## LiNiSn in #194
derived from the RPA on formation and cohesion (on PBEsol's orbitals) results
ΔE$_f$ per Li atom (RPA): -1.07 eV

## Li$_2$CoSi$_3$ in #194
derived from the RPA on formation and cohesion (on PBEsol's orbitals) results
ΔE$_f$ per Li atom (RPA): -0.80 eV